Simulation summary

| compound | symmetry | case | functional | remark | result |
|---|---|---|---|---|---|
| Cu | Fm-3m | Ta-O pair (Ta on Cu's site and interstitial O), 108-site supercell, 1.91 Å apart, sharing 4 host neighbours, O beside 5 Cu | r²SCAN | - | d_min(O-Cu) 1.98 Å |
| a-InGaZnO₄ (6.9 OH/nm²) | - | reaction OH* + N2H4 → NHNH2* + H2O (surface group's replacement), periodic cell with a 1.16 nm² cross section | r2SCAN+rVV10 | one patch of a glass that a learned potential made | highest occupied orbital energy E_HOMO of the unreacted slab (vacuum level at zero) -5.86 eV; slab LUMO energy relative to vacuum before the reaction step -3.99 eV; change in outward dipole moment per cell from the initial surface to the transition state 0.50 e Å |
| polar orthorhombic (Pca21) Hf0.5Zr0.5O2 with Ga on 6.25% of the cation sites and compensating vacancies on 1.56% of the O sites | - | (111) film at 0% biaxial strain, one quasi-random Hf15Zr15Ga2O63 cell, uniform polarization reversal with oxygen crossing the cation planes, through Pbcm | r2SCAN+rVV10 | not checked against measurements | ferroelectric switching barrier 142.0 meV per formula unit; energy of the switched state relative to the initial state, with the dopant sites unchanged 7.6 meV per formula unit; spontaneous polarization Ps (half the switched charge along c) 71.3 μC cm⁻²; Ps along the film normal 41.5 μC cm⁻² |
| the gas-phase reaction Ru(chd)(CO)2 + Si(OH)2(OSiH3)2 → RuH(OSi(OH)(OSiH3)2)(chd)(CO)2 | - | second reactant: a molecular model of a geminal silanol; surface modeled: silica; chd: 1,3-cyclohexadiene | ωB97M-V//ωB97X-D3(BJ) (ωB97X-V for some structures) | not checked against measurements; the new group bends back onto the metal, which a surface may not allow | ΔHr(T = 298 K) -44.3 kJ/mol; Gibbs free energy of reaction at 100 °C and 1 bar 36.3 kJ/mol; Gibbs free energy of reaction at 200 °C and 1 bar 58.5 kJ/mol; Gibbs free energy of reaction at 300 °C and 1 bar 80.6 kJ/mol; Gibbs free energy of reaction at 400 °C and 1 bar 102.7 kJ/mol |
| gaseous TiCl4(PMe3) | - | name: tetrachloro(trimethylphosphine)titanium | ωB97M-V//ωB97X-D3(BJ) | - | root-mean-square radius of the orbital emptied on vertical ionisation 2.4 Å |
| Hf₀.₅Zr₀.₅O₂ in the tetragonal P42/nmc structure with Nb replacing 12.5% of the cations and N replacing 6.25% of the anions | - | 0 GPa, Hf₁₄Zr₁₄Nb₄O₆₀N₄ quasirandom supercell, single configuration | r2SCAN+rVV10 | not checked against measurements | shortest lattice parameter of the pseudocubic cell 5.063 Å; second-longest pseudocubic lattice parameter 5.063 Å; pseudocubic long-axis length 5.218 Å |
| gaseous TiMeCl2⁻ | - | triplet, anion of: dichloro(methyl)titanium | r2SCAN-D4//ωB97X-D3(BJ) | the singlet is spin-contaminated, so the true gap is probably about twice this | singlet energy relative to the triplet (without ZPE) 0.22 eV |
| intermediate in the aqueous cleavage of the Si-N bond of Si(NH2)3-N(SiH3)2 (a cluster model of silicon nitride) by HF2⁻ | - | 3 further explicit waters, etchant at 1 mol/L, associative path; at this point: adduct | ωB97M-V/SMD//B3LYP-D4 | - | Wiberg bond index (WBI) for the Si-N bond to the departing group 0.64; intrinsic atomic orbital (IAO) charge on the Si center 1.76 e; IAO partial charge of the leaving nitrogen atom -1.34 e; Wiberg bond index of the newly formed Si–F bond 0.48 |
| W₅Si₃ | I4/mcm, tetragonal | ideal stoichiometry | r2SCAN + transition-state theory with r2SCAN vibrations | this method missed its lab check on diffusion in compounds; leaves out a mechanism that could be faster; a lower path may exist | Ea(Si, ∥ c, 300 °C) for net transport, non-tracer 1.99 eV; log10 D_Si (cm²/s) at 100 °C, ∥ c, net transport, not tracer -30.0; log10 D_Si (cm²/s) at 300 °C, ∥ c, net transport, not tracer -20.7; log10 D_Si (cm²/s) at 400 °C, ∥ c, net transport, not tracer -18.1; c-axis diffusion prefactor D0 for net mass transport of Si (non-tracer) 0.0006 cm²/s; c-axis diffusion activation volume of Si for net transport, not tracer diffusion 0.86 atomic volumes |
| OH/H-terminated Si(100)-(2×1) (one of each per dimer, all OH on the same side of the dimer row) | - | C atom (bonded to H, O and 2 C) of intact adsorbed AlMe2(OiPr), θ = 0.85 nm⁻² | r2SCAN ΔSCF on r2SCAN+rVV10 geometries | not checked against measurements | C 1s binding energy shift relative to C bonded to H, O and 2 C in gas-phase AlMe2(OiPr) -1.45 eV; initial-state part of the C 1s shift (relative to C bonded to H, O and 2 C in gaseous AlMe2(OiPr)) -0.14 eV; final-state (screening) part of the C 1s shift (relative to C bonded to H, O and 2 C in gaseous AlMe2(OiPr)) -1.31 eV |
| dissociation of adsorbed CH₂OH into adsorbed CHOH and H on Ru(0001) | - | - | optB88-vdW//rev-vdW-DF2 | not checked against measurements | ΔE of reaction with adsorbates at infinite separation -0.21 eV |
| a-SiO₂ (4.1 OH/nm²) | - | reaction [C4H10O3P]* + Mo(CO)6 → [C4H10O3P]Mo(CO)5* + CO at a full inhibitor layer of butylphosphonic acid (bound by BuPO3H2 + OH* → PC4H10O3* + H2O; 3.4 per nm²), less one molecule per cell,, lateral cell area: 1.45 nm² | rev-vdW-DF2//r2SCAN+rVV10 | not checked against measurements; one patch of a glass that a learned potential made; the separated products may be too high; the slab has a lower form | ΔEr for non-interacting reactants going to non-interacting products 0.20 eV |